First-principles data

## InGaZnO4 (amorphous), O atom (bonded to 2 In and 2 Ga; 3.15 Å from the defect) at an O vacancy holding two H (charge 0; as two H on metals; the missing O was bonded to 2 In, 1 Ga and 1 Zn; nearest metals Ga at 2.1 Å, In at 2.2 Å, Zn at 2.3 Å, In at 2.5 Å and Zn at 3.2 Å)
LAK on r2SCAN geometries results
remark: such values missed their lab check; a learned potential made the glass
¹⁷O quadrupole coupling constant (C_Q): 3.53 MHz